Calculations on NiPd5InSn in Amm2, no. 38 with MACE-MPA-0 (machine-learned potential) yield a bulk modulus of 135 GPa.
With DFT-HSE06, we obtain for the (11-20) surface of ordered In0.75Ga0.25As0.25Sb0.75 in R3m, no. 160 (film 8.9 angstroms in thickness) a calculated smallest direct gap of 1.324 eV.